Calculated properties

Within r2SCAN, Mg2C (Fm-3m) is found to have a G_Hill of 88.56 GPa, a VRH-averaged elastic modulus E of 204.3 GPa, a C11 of 300.2 GPa, a C12 of -2.68 GPa, a C44 of 60.88 GPa and an isotropic Poisson ratio (VRH) of 0.153. Within EAM (force field), Mg4PdAl (I422) is found to have a G_Hill of 8.89 GPa, a VRH-averaged elastic modulus E of 25.41 GPa, a C11 of 62.48 GPa, a C12 of 62.16 GPa, a C13 of 47.72 GPa and a C33 of 96.49 GPa. Within SevenNet-l3i5 (machine-learned potential), Mn4Cr3Ru (Pmmm) (remark: doubtful: the cell is unstable against strain in DFT) is found to have a G_Hill of 64.47 GPa, a VRH-averaged elastic modulus E of 171.4 GPa, an isotropic Poisson ratio (VRH) of 0.329, a longitudinal sound speed in the polycrystalline material of 5.541 km s⁻¹, a polycrystalline shear wave velocity of 2.795 km s⁻¹ and a Debye temperature (elastic) of 407.6 K. Within PET-MAD-S 1.6 (machine-learned potential), tetragonal Pd4 Sb4 Ti3 (#121) is found to have a G_Hill of 33.53 GPa, a VRH-averaged elastic modulus E of 90.81 GPa, a C11 of 131.5 GPa, a C12 of 93.98 GPa, a C13 of 88.79 GPa and a C33 of 128.6 GPa.